Cl-covered monoclinic HfO2(-111), 9.2 Cl atoms/nm², top Hf atom (originally bonded to 4 O and 3 Cl) carrying 1 HCOO (the surface has 1 Cl fewer), surface area of 1.31 nm² per cell by r²SCAN+rVV10 (remark: a state may be metastable; includes the strain of a crowded layer) => Bader net atomic charge (NAC) of Hf 2.56 e, combined Bader charge of the ligands -0.71 e, Δz(Hf), outward positive 2.66 Å, d_min(Hf–surface) 2.07 Å, number of surface bonds retained by the Hf atom 2
HfF4(100), top Hf atom (originally bonded to 6 F) carrying 4 C2H5 (the surface has 4 F fewer), surface area of 1.52 nm² per cell by r²SCAN+rVV10 => Bader net atomic charge (NAC) of Hf 2.35 e, combined Bader charge of the ligands -2.07 e, Δz(Hf), outward positive 1.61 Å, d_min(Hf–surface) 2.20 Å, number of surface bonds retained by the Hf atom 2
YAG (Y3Al5O12), Hf replacing Al (HfAl), 16a site, CN = 6 (O), d_avg = 1.92 Å by r2SCAN (remark: this charge state isn't settled) => Bader charge of the Hf atom in charge state +1 2.71 e, Bader charge of the Hf atom in charge state -1 2.33 e
Aurivillius-phase SrBi2Ta2O9 (Cmc21), Hf on Bi's site by r2SCAN => Bader charge of the Hf atom in charge state +1 2.71 e
amorphous form of HfF4, top Hf atom (originally bonded to 6 F) carrying 4 Br (the surface has 4 F fewer), surface area of 1.39 nm² per cell by r²SCAN+rVV10 (remark: a state may be metastable; one site of one small amorphous model) => Bader net atomic charge (NAC) of Hf 2.44 e, combined Bader charge of the ligands -2.22 e, Δz(Hf), outward positive 0.44 Å, d_min(Hf–surface) 2.13 Å, number of surface bonds retained by the Hf atom 2
Hf on W's site beside a vacancy of Se in free-standing monolayer 2H-WSe2 by HSE06 (remark: such sites, shapes and spins missed their lab check) => Bader charge of the Hf atom in charge state -1 1.78 e, overall spin moment when the charge is -2 0.0 Bohr magnetons, shortest Hf–Se interatomic distance at charge -2 2.62 Å, Bader charge of the Hf atom in charge state -2 1.78 e
2H-WS2 (P63/mmc), Hf on W's site by r²SCAN+rVV10 => Bader charge of the Hf atom in charge state 0 1.93 e, Bader charge of the Hf atom in charge state -1 1.91 e, Bader charge of the Hf atom in charge state -2 1.89 e
3C-SiC, Hf replacing Si (HfSi) by r2SCAN => Bader charge of the Hf atom in charge state 0 2.07 e